Computed values

* hexagonal B2CaLaNi6Pt2 (No. 191), biaxially strained by -1% in the (0001) plane: DFT (PBEsol) density of states within about 0.4 eV of the Fermi level 0.440 states/eV per atom, energy relative to the unstrained cell 2.716 meV/atom, mean in-plane stress, positive in tension -3.328 GPa
* CsKMgPb (Ama2): WC volume 43 Å³/atom
* orthorhombic AlBInP3 (No. 44): DFT (PBEsol) hole mass (harmonic mean over directions) 0.234 m_e
* tetragonal WNi7 intermetallic (No. 139), lattice parameters set to WPd7 values: DFT (r2SCAN) density of states within about 0.2 eV of the Fermi level 1.157 states/eV per atom, spin polarisation near the Fermi level -49.95 %, largest spin moment on one atom 0.998 μB
* hexagonal C2GaOTi4 (No. 187): HISS density of states within about 0.2 eV of the Fermi level 0.263 states/eV per atom
* Cu5WSi4 (P4/mmm): BLYP volume 14 Å³/atom
* tetragonal Mn3Pt intermetallic (No. 115), biaxially strained by +3% in the (100) plane: DFT (r2SCAN) net moment 0.0 μB/atom
* Mn2N (P-31m), spins 120° order: DFT (PBEsol) theoretical band gap 0.0 eV
* AgH2OCl (Pmma), +2% biaxial strain in the (001) plane, other dimensions held: DFT (r2SCAN) (remark: doubtful) hole mass (harmonic mean over directions) 1.071 m_e
* Hf5RhIr4 (P4/mmm), on the lattice of Hf5RhCo4: DFT (r2SCAN) mean distance to the nearest neighbour 2.724 Å, mean distance from the Ir site to its 8 nearest neighbours 2.728 Å
* monoclinic aluminum gallium telluride AlGaTe2 (No. 8): DFT-LDA theoretical smallest direct gap 0.922 eV
* monoclinic mercury technetium fluoride HgTcF6 (No. 12), applied [001]–[010] shear of +3.38%: r2SCAN+D3(BJ) (remark: doubtful: the average over energy may be far from the value at the Fermi level itself, and can even change the other way) density of states within about 0.2 eV of the Fermi level 1.413 states/eV per atom